## SnSi11 [C222], at 6 GPa
GFN1-xTB (tight binding) results
electronic DOS in a window of about ±0.4 eV centered on the Fermi energy: 0.492 states/eV per atom

## Co7Pt2Fe2Mn [Pmm2], applied [100]–[010] shear of +4.5%
BLYP results
electronic DOS in a window of about ±0.4 eV centered on the Fermi energy: 1.157 states/eV per atom
spin polarisation near the Fermi level: -44.47 %
highest spin moment of any atom: 3.295 μ_B

## Ru9Nb2Ta [Cmmm], (100) in-plane biaxial strain of +0.8%
PBEsol results
electronic DOS in a window of about ±0.4 eV centered on the Fermi energy: 1.133 states/eV per atom
ΔE vs. the undeformed cell: 2.941 meV per atom
average in-plane stress (σ_xx + σ_yy)/2 (tensile > 0): 4.478 GPa

## Sn3VS7Se [P3m1], (0001) in-plane biaxial strain of -2%
r2SCAN results
electronic DOS in a window of about ±0.4 eV centered on the Fermi energy: 0.256 states/eV per atom
spin polarisation near the Fermi level: 74.12 %
highest spin moment of any atom: 1.325 μ_B

## NbVTaCN2 [Amm2]
LDA results
electronic DOS in a window of about ±0.4 eV centered on the Fermi energy: 0.315 states/eV per atom

## Ru2IrNiSi8 [R3m], at 15 GPa
PBE results
electronic DOS in a window of about ±0.4 eV centered on the Fermi energy: 0.341 states/eV per atom

## Zr3O [R32], applied [0001]–[1-100] shear of +1.5%
PBE results
electronic DOS in a window of about ±0.4 eV centered on the Fermi energy: 0.654 states/eV per atom
ΔE vs. the undeformed cell: 0.938 meV per atom
shearing stress (τ): 1.104 GPa

## InNbTe4 [Imma]
r2SCAN results
electronic DOS in a window of about ±0.4 eV centered on the Fermi energy: 0.483 states/eV per atom